Formula; Symmetry; Case; Theory; Remark; Result
Th3CN2; Immm; (010) surface; DFT-PBE; -; surface energy γ 1.35 J/m²
Ba2Mg(O2)3; C2/c; -; r²SCAN+rVV10; -; formation energy -1.97 eV atom⁻¹
(331)-oriented NaCaPtSn surface; F-43m, cubic; -; DFT-r2SCAN; -; surface energy γ 0.45 J/m²
cation-first MgZn2CdSe4-on-Ga3InAs4 heterojunction at a strain of +1%; -; -; DFT-PBEsol; -; unsigned barrier strain 0.0544 %
AgTe3I; Pmna, orthorhombic; -; r²SCAN+rVV10; -; net magnetization 0.00 μ_B/atom
WSe2 with As impurities at 10^17.5 cm⁻³, grown at 1025 °C under conditions corresponding to 0.35 on a scale from anion-poor (0) to anion-rich (1); -; -; r²SCAN; in holes, at the solubility limit; common logarithm of the doping limit per cubic centimetre 19.74
Rb2HfTeO6; Fm-3m, cubic; -; DFT-r2SCAN; -; "self-trapping energy of the hole polaron 0.38 eV; depth of the in-gap state of the self-trapped hole 1.46 eV"
BaLa2O2F4; I4/mmm, tetragonal; -; r²SCAN+rVV10; -; net magnetization 0.00 μ_B/atom
(001)-oriented NaHf4P5 surface; I4/m, tetragonal; -; DFT-r2SCAN; -; work function Φ 3.80 eV
Ac2(AsO3)(AsO4); Pm, monoclinic; -; DFT-r2SCAN; -; "mass density 7.29 g/cm^3; decomposition energy (negative if stable) 75 meV per atom; atomisation energy per atom 5.57 eV atom⁻¹"
(0001)-oriented zirconium chloronitride surface; R-3m, rhombohedral; -; r²SCAN+D4; -; surface energy γ 0.09 J/m²
TlPb2O2Br3; C2/m, monoclinic; -; r²SCAN+rVV10; -; formation energy -1.02 eV atom⁻¹